[r2SCAN+rVV10] clean W(110), reaction Et2S → C2H5S* + C2H5* (Et2S = diethyl sulfide), lateral cell area: 1.13 nm²: qB(reacting W, TS) from Bader charge analysis = 0.25 e, qB(reacting C, TS) from Bader charge analysis = -0.22 e, qB(reacting S, TS) from Bader charge analysis = -0.59 e